{"formula": "LaIr3Pt2", "sg": "P6/mmm, hexagonal", "case": "Co_Pt center, substitution level 1/12", "xc": "r2SCAN", "lattice parameter along the a axis [Å]": 5.366, "c-axis length [Å]": 4.322, "mean dopant–neighbour distance over the 6 closest atoms [Å]": 2.606, "lattice volume change on a per-atom basis [%]": -0.525}
{"formula": "SrMgRh4", "sg": "F-43m", "xc": "r2SCAN", "lattice parameter along the a axis [Å]": 7.485}
{"formula": "CaO (calcia)", "sg": "P6_3/mmc, hexagonal", "case": "N_O center, substitution level 1/16", "xc": "r2SCAN", "remark": "doubtful: the run may have ended in a false, metastable or unconverged electronic or spin state", "lattice parameter along the a axis [Å]": 3.988, "c-axis length [Å]": 4.791}
{"formula": "rutile iridium(IV) oxide", "case": "vanadium replacing Ir, substitution level 1/8", "xc": "r2SCAN", "lattice parameter along the a axis [Å]": 4.487, "c-axis length [Å]": 3.137, "mean dopant–neighbour distance over the 6 closest atoms [Å]": 1.941, "lattice volume change on a per-atom basis [%]": -0.802}
{"formula": "CdZn2Te3", "sg": "Cmc2_1, orthorhombic", "case": "Bi_Te center (next to 1 Cd and 3 Zn), substitution level 1/18", "xc": "r2SCAN", "lattice parameter along the a axis [Å]": 13.22, "cell length b [Å]": 7.647, "c-axis length [Å]": 7.296, "mean dopant–neighbour distance over the 4 closest atoms [Å]": 2.713, "lattice volume change on a per-atom basis [%]": 0.285}
{"formula": "Cu2ZrSTe2", "sg": "C2/m, monoclinic", "xc": "HSE06", "lattice parameter along the a axis [Å]": 19.65, "cell length b [Å]": 4.021, "c-axis length [Å]": 7.283, "mass density [g/cm3]": 5.888, "mean NN distance [Å]": 2.494, "cell angle beta (conventional cell) [degrees]": 97.71}
{"formula": "ZnGa2Se4 (zinc selenogallate)", "sg": "P-42m, tetragonal", "case": "Hg_Ga center, substitution level 1/8", "xc": "r2SCAN", "lattice parameter along the a axis [Å]": 5.509, "c-axis length [Å]": 5.621, "mean dopant–neighbour distance over the 4 closest atoms [Å]": 2.640, "lattice volume change on a per-atom basis [%]": 1.532}
{"formula": "Sc2InN3", "sg": "P4/nmm, tetragonal", "xc": "HSE06", "lattice parameter along the a axis [Å]": 3.214, "c-axis length [Å]": 13.67, "mass density [g/cm3]": 5.805, "mean NN distance [Å]": 2.239, "closest atom–atom distance [Å]": 2.206}